## InGaZnO4 (amorphous, low density, 5.24 g/cm³), Zn atom (bonded to 4 O; 3.31 Å from the defect) at interstitial H (charge -1; as H on metal; nearest metals Zn at 1.6 Å, Zn at 1.7 Å, Ga at 3.0 Å, In at 3.1 Å and Zn at 3.1 Å)
DFT (r2SCAN) results
remark: such values missed their lab check; a learned potential made the glass; usually not the lowest form at this charge; includes a lasting rearrangement of the glass
⁶⁷Zn quadrupole coupling C_Q (eQV_zz/h): -12.0 MHz
electric-field-gradient (EFG) asymmetry η: 0.32

## a-In-Zn-O (cation ratio In:Zn = 1:3), Zn atom (bonded to 4 O at 1.98 to 2.05 Å), defect-free, quenched sample 1
r2SCAN with semicore states results
remark: such values missed their lab check; a learned potential made the glass
⁶⁷Zn quadrupole coupling C_Q (eQV_zz/h): 22.6 MHz

## amorphous In-Ga-Zn oxide (In:Ga:Zn = 2:2:1), Zn atom (bonded to 5 O at 1.97 to 2.24 Å), defect-free, quenched sample 5
DFT (r2SCAN) results
remark: such values missed their lab check; a learned potential made the glass
⁶⁷Zn quadrupole coupling C_Q (eQV_zz/h): -12.8 MHz
electric-field-gradient (EFG) asymmetry η: 0.57

## amorphous 1:1:4 indium-gallium-zinc oxide, Zn atom (bonded to 4 O; 3.64 Å from the defect) at an O vacancy (charge +2; the missing O was bonded to 2 Ga and 1 Zn; nearest metals Zn at 2.6 Å, Ga at 3.0 Å, Zn at 3.1 Å, Ga at 3.1 Å and In at 3.1 Å)
HSE06 on r2SCAN geometries results
remark: such values missed their lab check; a learned potential made the glass; includes a lasting rearrangement of the glass; the sign means little, as η is near 1
⁶⁷Zn quadrupole coupling C_Q (eQV_zz/h): -17.2 MHz

## amorphous 2:1:1 indium-gallium-zinc oxide, Zn atom (bonded to 4 O; 3.83 Å from the defect) at interstitial H (charge -1; as H on metal; nearest metals Zn at 1.6 Å, In at 2.0 Å, In at 2.4 Å, Zn at 2.8 Å and Ga at 3.7 Å)
HSE06 on r2SCAN geometries results
remark: such values missed their lab check; a learned potential made the glass; usually not the lowest form at this charge; includes a lasting rearrangement of the glass
⁶⁷Zn quadrupole coupling C_Q (eQV_zz/h): -24.5 MHz

## amorphous 1:2:1 indium-gallium-zinc oxide, Zn atom (bonded to 4 O; 3.18 Å from the defect) at an O vacancy (charge +2; the missing O was bonded to 1 In and 2 Ga; nearest metals In at 1.8 Å, Ga at 2.1 Å, Ga at 2.9 Å, Zn at 3.2 Å and Ga at 3.3 Å)
LAK on r2SCAN geometries results
remark: such values missed their lab check; a learned potential made the glass
⁶⁷Zn quadrupole coupling C_Q (eQV_zz/h): -15.7 MHz

## amorphous In-Ga-Zn oxide (In:Ga:Zn = 10:1:1), Zn atom (bonded to 4 O; 3.22 Å from the defect) at an O vacancy (charge 0; the missing O was bonded to 3 In; nearest metals In at 2.0 Å, In at 2.1 Å, In at 2.3 Å, In at 2.9 Å and Zn at 3.2 Å)
HSE06 on r2SCAN geometries results
remark: such values missed their lab check; a learned potential made the glass; it may ionize in a larger cell; the sign means little, as η is near 1
⁶⁷Zn quadrupole coupling C_Q (eQV_zz/h): 17.4 MHz

## amorphous 2:1:2 indium-gallium-zinc oxide, Zn atom (bonded to 4 O; 3.97 Å from the defect) at an O vacancy (charge 0; the missing O was bonded to 1 In, 1 Ga and 1 Zn; nearest metals Ga at 1.6 Å, Zn at 1.6 Å, In at 2.0 Å, In at 3.5 Å and Ga at 3.6 Å)
DFT (r2SCAN) results
remark: such values missed their lab check; a learned potential made the glass
⁶⁷Zn quadrupole coupling C_Q (eQV_zz/h): 15.2 MHz
electric-field-gradient (EFG) asymmetry η: 0.57

## amorphous In-Zn oxide (In:Zn = 1:5), Zn atom (bonded to 3 O and 1 H; to 4 O without the defect; 1.76 Å from the defect) at an O vacancy holding one H (charge -1; as H on metal; the missing O was bonded to 4 Zn; nearest metals Zn at 1.8 Å, Zn at 1.9 Å, Zn at 2.4 Å, Zn at 2.6 Å and Zn at 3.2 Å)
LAK on r2SCAN geometries results
remark: such values missed their lab check; a learned potential made the glass; it may ionize in a larger cell; metals trap two of the electrons, and in HSE06 such forms are almost never as stable as charge +1
⁶⁷Zn quadrupole coupling C_Q (eQV_zz/h): -14.1 MHz

## amorphous 3:1:2 indium-gallium-zinc oxide, Zn atom (bonded to 4 O at 1.95 to 2.10 Å), defect-free, quenched sample 3
HSE06 on r2SCAN geometries results
remark: such values missed their lab check; a learned potential made the glass
⁶⁷Zn quadrupole coupling C_Q (eQV_zz/h): 28.1 MHz

## amorphous 2:1:3 indium-gallium-zinc oxide, Zn atom (bonded to 4 O at 1.97 to 2.05 Å), defect-free, quenched sample 2
r2SCAN with semicore states results
remark: such values missed their lab check; a learned potential made the glass; the sign means little, as η is near 1
⁶⁷Zn quadrupole coupling C_Q (eQV_zz/h): -12.0 MHz

## a-In-Zn-O (cation ratio In:Zn = 1:2), Zn atom (bonded to 4 O at 1.95 to 2.00 Å) (the higher in coupling of 2 such), defect-free, quenched sample 1
r2SCAN with semicore states results
remark: such values missed their lab check; a learned potential made the glass; the sign means little, as η is near 1
⁶⁷Zn quadrupole coupling C_Q (eQV_zz/h): 11.2 MHz

## amorphous In-Ga-Zn oxide (In:Ga:Zn = 4:2:3), Zn atom (bonded to 4 O at 1.91 to 2.04 Å), defect-free, quenched sample 2
LAK on r2SCAN geometries results
remark: such values missed their lab check; a learned potential made the glass
⁶⁷Zn quadrupole coupling C_Q (eQV_zz/h): -19.3 MHz

## a-In-Zn-O (cation ratio In:Zn = 1:1), Zn atom (bonded to 4 O at 1.95 to 2.12 Å), defect-free, quenched sample 1
DFT (r2SCAN) results
remark: such values missed their lab check; a learned potential made the glass; the sign means little, as η is near 1
⁶⁷Zn quadrupole coupling C_Q (eQV_zz/h): 19.3 MHz
electric-field-gradient (EFG) asymmetry η: 0.98

## a-Ga-Zn-O (cation ratio Ga:Zn = 1:5), Zn atom (bonded to 4 O; 3.62 Å from the defect) at interstitial H (charge -1; as H on metal; nearest metals Zn at 1.6 Å, Zn at 1.8 Å, Zn at 2.6 Å, Ga at 2.9 Å and Zn at 3.2 Å)
HSE06 on r2SCAN geometries results
remark: such values missed their lab check; a learned potential made the glass; usually not the lowest form at this charge; the sign means little, as η is near 1
⁶⁷Zn quadrupole coupling C_Q (eQV_zz/h): -25.0 MHz

## amorphous 1:3:2 indium-gallium-zinc oxide, Zn atom (bonded to 4 O; 3.34 Å from the defect) at an O vacancy holding two H (charge 0; as two H on metals; the missing O was bonded to 2 Ga and 1 Zn; nearest metals Ga at 1.7 Å, Zn at 2.0 Å, Ga at 2.0 Å, Ga at 3.1 Å and In at 3.4 Å)
LAK on r2SCAN geometries results
remark: such values missed their lab check; a learned potential made the glass; the sign means little, as η is near 1
⁶⁷Zn quadrupole coupling C_Q (eQV_zz/h): -24.3 MHz

## amorphous In-Ga-Zn oxide (In:Ga:Zn = 5:1:6), Zn atom (bonded to 4 O; 2.92 Å from the defect) at an O vacancy (charge 0; the missing O was bonded to 1 In, 1 Ga and 2 Zn; nearest metals Ga at 1.7 Å, In at 1.8 Å, Zn at 1.9 Å, Zn at 2.8 Å and Zn at 2.9 Å)
HSE06 on r2SCAN geometries results
remark: such values missed their lab check; a learned potential made the glass
⁶⁷Zn quadrupole coupling C_Q (eQV_zz/h): 23.0 MHz

## a-In-Zn-O (cation ratio In:Zn = 2:1), Zn atom (bonded to 4 O; 4.00 Å from the defect) at an O vacancy (charge +2; the missing O was bonded to 3 In and 1 Zn; nearest metals Zn at 1.9 Å, In at 2.3 Å, In at 2.6 Å, In at 2.7 Å and In at 3.2 Å)
HSE06 on r2SCAN geometries results
remark: such values missed their lab check; a learned potential made the glass
⁶⁷Zn quadrupole coupling C_Q (eQV_zz/h): 30.3 MHz

## amorphous 1:3:6 indium-gallium-zinc oxide, Zn atom (bonded to 5 O at 1.97 to 2.43 Å), defect-free, quenched sample 4
DFT (r2SCAN) results
remark: such values missed their lab check; a learned potential made the glass
⁶⁷Zn quadrupole coupling C_Q (eQV_zz/h): 19.0 MHz
electric-field-gradient (EFG) asymmetry η: 0.53

## amorphous 5:1:3 indium-gallium-zinc oxide, Zn atom (bonded to 4 O; 2.61 Å from the defect) at an O vacancy holding one H (charge +1; as H on metal; the missing O was bonded to 3 In and 1 Zn; nearest metals In at 1.9 Å, In at 2.5 Å, In at 2.5 Å, Zn at 2.6 Å and In at 3.3 Å)
DFT (r2SCAN) results
remark: such values missed their lab check; a learned potential made the glass; includes a lasting rearrangement of the glass; the sign means little, as η is near 1
⁶⁷Zn quadrupole coupling C_Q (eQV_zz/h): 30.8 MHz
electric-field-gradient (EFG) asymmetry η: 0.94

## amorphous 4:1:1 indium-gallium-zinc oxide, Zn atom (bonded to 4 O; 2.77 Å from the defect) at interstitial H (charge -1; as H on metal; nearest metals In at 1.8 Å, Zn at 2.1 Å, In at 2.6 Å, Zn at 2.8 Å and In at 3.0 Å)
LAK on r2SCAN geometries results
remark: such values missed their lab check; a learned potential made the glass; usually not the lowest form at this charge
⁶⁷Zn quadrupole coupling C_Q (eQV_zz/h): 18.2 MHz

## amorphous 1:1:2 indium-gallium-zinc oxide, Zn atom (with a share of the trapped electrons; neighbours O at 1.95, 2.03 and 2.03 Å; nearest metal Zn at 2.40 Å; 1.72 Å from the defect) at an O vacancy (charge 0; the missing O was bonded to 1 In, 1 Ga and 2 Zn; nearest metals Zn at 1.6 Å, Zn at 1.7 Å, In at 2.1 Å, Ga at 2.9 Å and Ga at 3.7 Å)
DFT (r2SCAN) results
remark: such values missed their lab check; a learned potential made the glass; includes a lasting rearrangement of the glass
⁶⁷Zn quadrupole coupling C_Q (eQV_zz/h): -8.9 MHz
electric-field-gradient (EFG) asymmetry η: 0.74

## amorphous Ga-Zn oxide (Ga:Zn = 1:1), Zn atom (bonded to 4 O; 3.61 Å from the defect) at interstitial H (charge -1; as a hydroxyl; nearest metals Ga at 2.3 Å, Zn at 2.5 Å, Zn at 2.8 Å, Zn at 2.9 Å and Zn at 3.0 Å)
HSE06 on r2SCAN geometries results
remark: such values missed their lab check; a learned potential made the glass; metals trap two of the electrons, and in HSE06 such forms are almost never as stable as charge +1; includes a lasting rearrangement of the glass
⁶⁷Zn quadrupole coupling C_Q (eQV_zz/h): 16.4 MHz

## a-In-Zn-O (cation ratio In:Zn = 5:1), Zn atom (bonded to 4 O at 1.92 to 2.05 Å), defect-free, quenched sample 1
DFT (r2SCAN) results
remark: such values missed their lab check; a learned potential made the glass
⁶⁷Zn quadrupole coupling C_Q (eQV_zz/h): 19.9 MHz
electric-field-gradient (EFG) asymmetry η: 0.74